At the r2SCAN+rVV10 level, NaCsAsCl6 in P312 shows an energy of formation of -1.37 eV/atom.
At the r2SCAN+rVV10 level, C24H32N2O4 in P-1 shows an energy of formation of -0.17 eV/atom.